First-principles data

## amorphous phase of In-Ga-Zn-O with 2:3:1 cation stoichiometry, Ga atom (bonded to 4 O; 3.27 Å from the defect) at an O vacancy (charge +2; the missing O was bonded to 2 In and 2 Ga; nearest metals Ga at 2.1 Å, In at 2.3 Å, Ga at 2.4 Å, In at 2.7 Å and Ga at 3.3 Å)
r2SCAN results
remark: such values missed their lab check; a learned potential made the glass; the sign means little, as η is near 1
C_Q(⁷¹Ga): 18.2 MHz
quadrupolar asymmetry: 0.96

## amorphous Ga2O3, Ga atom (with a share of the trapped electrons; neighbours O at 1.89, 1.90 and 1.90 Å; nearest metal Ga at 2.44 Å; 3.6 Å from the defect) at interstitial H (charge -1; as a hydroxyl; nearest metals Ga at 2.4 Å, Ga at 2.5 Å, Ga at 2.6 Å, Ga at 2.6 Å and Ga at 2.9 Å)
LAK on r2SCAN geometries results
remark: such values missed their lab check; a learned potential made the glass; metals trap two of the electrons; includes a lasting rearrangement of the glass
C_Q(⁷¹Ga): -28.9 MHz
quadrupolar asymmetry: 0.36

## amorphous In-Ga-Zn oxide (In:Ga:Zn = 1:4:1), Ga atom (bonded to 4 O; 3.38 Å from the defect) at an O vacancy with one H 2.5 Å away (charge +1; as H on metal; the missing O was bonded to 3 Ga; the metals nearest to the vacant site are Ga at 1.8 Å, Ga at 2.2 Å, Ga at 2.3 Å, Zn at 2.8 Å and Ga at 3.1 Å)
HSE06 on r2SCAN geometries results
remark: such values missed their lab check; a learned potential made the glass
C_Q(⁷¹Ga): -14.0 MHz

## amorphous phase of In-Ga-Zn-O with 1:3:2 cation stoichiometry, Ga atom (bonded to 4 O; 3.33 Å from the defect) at interstitial H (charge +1; as a hydroxyl; nearest metals Ga at 2.5 Å, Ga at 2.5 Å, Ga at 3.3 Å, Zn at 3.4 Å and Ga at 3.5 Å)
r2SCAN results
remark: such values missed their lab check; a learned potential made the glass
C_Q(⁷¹Ga): 20.2 MHz
quadrupolar asymmetry: 0.65

## amorphous Ga-Zn-O with Ga:Zn = 1:1, Ga atom (bonded to 4 O; 3.73 Å from the defect) at an O vacancy (charge +2; the missing O was bonded to 2 Ga and 1 Zn; nearest metals Zn at 2.1 Å, Ga at 2.1 Å, Ga at 2.5 Å, Ga at 3.1 Å and Ga at 3.7 Å)
HSE06 on r2SCAN geometries results
remark: such values missed their lab check; a learned potential made the glass; includes a lasting rearrangement of the glass
C_Q(⁷¹Ga): -14.7 MHz

## amorphous In-Ga-O with In:Ga = 1:5, Ga atom (bonded to 5 O at 1.85 to 2.27 Å), defect-free quenched configuration #6
LAK on r2SCAN geometries results
remark: such values missed their lab check; a learned potential made the glass
C_Q(⁷¹Ga): -13.7 MHz

## amorphous Ga-Zn-O with Ga:Zn = 1:2, Ga atom (neighbours O at 1.87, 1.90, 2.04 and 2.04 Å; H at 1.66 Å; nearest metal Zn at 2.96 Å; 1.66 Å from the defect) at interstitial H (charge -1; as H on metal; nearest metals Ga at 1.7 Å, Zn at 1.7 Å, Ga at 2.6 Å, Zn at 2.9 Å and Zn at 3.3 Å)
HSE06 on r2SCAN geometries results
remark: such values missed their lab check; a learned potential made the glass; usually not the lowest form at this charge
C_Q(⁷¹Ga): -7.2 MHz
quadrupolar asymmetry: 0.65

## amorphous In-Ga-O with In:Ga = 1:2, Ga atom (bonded to 4 O; to 5 O without the defect; 2.29 Å from the defect) at an O vacancy holding one H (charge -1; as H on metal; the missing O was bonded to 1 In and 3 Ga; nearest metals Ga at 1.4 Å, Ga at 2.0 Å, Ga at 2.3 Å, In at 3.1 Å and Ga at 3.3 Å)
r2SCAN results
remark: such values missed their lab check; a learned potential made the glass; metals trap two of the electrons, and in HSE06 such forms are almost never as stable as charge +1
C_Q(⁷¹Ga): 27.2 MHz
quadrupolar asymmetry: 0.41

## amorphous phase of In-Ga-Zn-O with 3:2:1 cation stoichiometry, Ga atom (bonded to 4 O; 3.84 Å from the defect) at an O vacancy (charge +2; the missing O was bonded to 1 In, 1 Ga and 2 Zn; nearest metals In at 2.2 Å, Zn at 2.3 Å, Ga at 2.5 Å, Zn at 2.6 Å and In at 3.6 Å)
r2SCAN results
remark: such values missed their lab check; a learned potential made the glass; includes a lasting rearrangement of the glass
C_Q(⁷¹Ga): 16.5 MHz
quadrupolar asymmetry: 0.42

## amorphous Ga-Zn-O with Ga:Zn = 2:1, Ga atom (neighbours O at 1.80, 1.87 and 1.90 Å; H at 1.60 Å; nearest metal Ga at 2.83 Å; 1.6 Å from the defect) at an O vacancy holding one H (charge +1; as H on metal; the missing O was bonded to 2 Ga and 2 Zn; nearest metals Ga at 1.7 Å, Ga at 2.2 Å, Zn at 2.5 Å, Zn at 2.5 Å and Zn at 2.9 Å)
HSE06 on r2SCAN geometries results
remark: such values missed their lab check; a learned potential made the glass
C_Q(⁷¹Ga): -21.8 MHz
quadrupolar asymmetry: 0.78

## amorphous InGaZnO4, Ga atom (bonded to 4 O; 2.78 Å from the defect) at an O vacancy holding one H (charge -1; as H on metal; the missing O was bonded to 2 In and 1 Zn; nearest metals In at 1.8 Å, In at 1.9 Å, Zn at 2.2 Å, Ga at 2.8 Å and Ga at 3.0 Å)
r2SCAN results
remark: such values missed their lab check; a learned potential made the glass; the structure isn't a minimum in HSE06; it may ionize in a larger cell; metals trap two of the electrons, and in HSE06 such forms are almost never as stable as charge +1
C_Q(⁷¹Ga): -8.8 MHz
quadrupolar asymmetry: 0.73

## amorphous In-Ga-Zn oxide (In:Ga:Zn = 2:1:1), Ga atom (bonded to 5 O; 3.05 Å from the defect) at two interstitial H from a split H2 (charge 0; as one H on metal and a hydroxyl; the metals nearest to either H are In at 1.7 Å, Zn at 2.5 Å, Ga at 2.6 Å, In at 2.6 Å and Ga at 3.0 Å)
LAK on r2SCAN geometries results
remark: such values missed their lab check; a learned potential made the glass; the structure isn't a minimum in HSE06
C_Q(⁷¹Ga): -16.5 MHz

## amorphous In-Ga-O with In:Ga = 3:1, Ga atom (bonded to 4 O at 1.82 to 1.86 Å), defect-free quenched configuration #8
r2SCAN with semicore states results
remark: such values missed their lab check; a learned potential made the glass; the sign means little, as η is near 1
C_Q(⁷¹Ga): 11.1 MHz

## amorphous In-Ga oxide (In:Ga = 1:1), Ga atom (bonded to 5 O; 3.89 Å from the defect) at interstitial H (charge +1; as a hydroxyl; nearest metals Ga at 2.4 Å, Ga at 2.5 Å, In at 2.6 Å, In at 2.6 Å and In at 2.7 Å)
r2SCAN results
remark: such values missed their lab check; a learned potential made the glass
C_Q(⁷¹Ga): -13.7 MHz
quadrupolar asymmetry: 0.65

## amorphous In-Ga-O with In:Ga = 2:1, Ga atom (bonded to 4 O at 1.83 to 1.93 Å), defect-free quenched configuration #4
r2SCAN with semicore states results
remark: such values missed their lab check; a learned potential made the glass
C_Q(⁷¹Ga): 25.0 MHz

## amorphous Ga-Zn-O with Ga:Zn = 5:1, Ga atom (neighbours O at 1.89, 1.95, 1.95, 1.99 and 2.02 Å; nearest metal Ga at 2.92 Å; 1.82 Å from the defect) at an O vacancy (charge +2; the missing O was bonded to 3 Ga; nearest metals Ga at 1.8 Å, Ga at 1.9 Å, Ga at 2.6 Å, Ga at 3.2 Å and Ga at 3.3 Å)
r2SCAN results
remark: such values missed their lab check; a learned potential made the glass; includes a lasting rearrangement of the glass
C_Q(⁷¹Ga): 29.2 MHz
quadrupolar asymmetry: 0.58